First-principles data

Task: estimate the r2SCAN result for Al-for-Si substitution at the CSL interface of B20 CoSi(001) and TiN(111) (Ti-terminated) (A = 1.15 nm² per solute, coincidence lattice of 6:15 surface meshes, azimuthal rotation 0°, TiN strained by 1.5% and -2.4%) (remark: not checked against measurements; an idealized interface, with no sites tried inside the TiN; the host has moments that may be an artifact; the interface was relaxed in a higher electronic state; the conductor would break within itself first).
Answer: fracture-surface segregation energy of a substitutional solute relative to bulk CoSi, solute on the CoSi side (negative if bound) 0.00 eV

Q: What does r2SCAN give for Co substituting Si at the coincidence heterointerface of B20-structure CoSi(001) with O-terminated α-quartz SiO$_{2}$(0001) (antisite coverage of 1 per 1.54 nm², lattice matching 8:7 (surface cells), θ = 0°, ε(SiO$_{2}$) = 2.9%, 1.8%) (remark: not checked against measurements; an idealized interface, with no sites tried inside the SiO2; the partner has distorted; the host has moments that may be an artifact; the interface was relaxed in a higher electronic state; the conductor would break within itself first; the fracture surfaces are metastable; the bare oxygen-rich face may have a lower form)?
A: The fracture-surface segregation energy of an antisite atom in CoSi, from a bulk substitutional site to the CoSi fracture surface, negative if bound is -1.27 eV.